Calculated properties

compound	space group	functional	band gap of the bands used, in HSE06 with spin-orbit coupling [eV]
Mg2GaPN4	Pmn21	r²SCAN's bands fitted to HSE06's (with spin-orbit coupling)	4.05